Calculated properties

NiCuSrF6(100) surface (space group C2, no. 5), 5.4 Å thick layer by HISS -> IP 9.47 eV
ScYCTe(11-20) surface (space group P63mc, no. 186), 9.2 Å thick layer by GAM -> IP 4.27 eV
IrRb2O2F4(110) surface (space group C2/m, no. 12), 5.2 Å thick layer by r²SCAN -> IP 4.23 eV
CaRbCO3F(11-20) surface (space group P-6m2, no. 187), 7.7 Å thick layer by GAM -> IP 5.33 eV
MoW3S4Te4 (space group Cm, no. 8), free-standing 2D crystal, 1L by LDA -> IP 5.31 eV
SnPb4Se4Te(010) surface (space group Cm, no. 8), 8.7 Å thick layer by PBEsol -> IP 4.59 eV
AlAg2F5(010) surface (space group Immm, no. 71), 14.0 Å thick layer by AM05 -> IP 6.75 eV
ZrSr2O4(010) surface (space group Pbam, no. 55), 10.2 Å thick layer by r²SCAN -> IP 4.56 eV
rutile MgF2 (space group P42/mnm), (001) surface, 13.8 Å film by LDA -> IP 7.74 eV
ordered AlP0.6Sb0.4(100) surface (space group Imm2, no. 44), 8.1 Å thick layer by PBEsol -> IP 5.38 eV
Bi2Sb2Te3(11-20) surface (space group R-3m, no. 166), 8.7 Å thick layer by HISS -> IP 4.61 eV
IrSbS(010) surface (space group Pca21, no. 29), 18.1 Å thick layer by PBEsol -> IP 4.79 eV
Cd4ZnSe2Te3 (space group Imm2), (010) surface, 6.6 Å film by optB88-vdW -> IP 5.42 eV
MoTe2 (space group P-6m2), sheet, 4 layers by revTPSS -> IP 4.96 eV [experiment: MoTe2 (P63/mmc): ionisation energy = 4.9 eV ((0001) face, photoemission)]
NbYN2O(010) surface (space group Pmc21, no. 26), 12.3 Å thick layer by r²SCAN -> IP 5.32 eV
MnO2, (001) thin film, roughly 10 Å in thickness, outermost O sites occupied by S by HSE06 -> IP 6.44 eV